First-principles data

LaZrGe (space group I4/mmm, tetragonal) was studied in r2SCAN+rVV10, where its magnetic energy difference ΔE = E_other − EFM (lowest-energy other order) equals 15 meV per magnetic atom.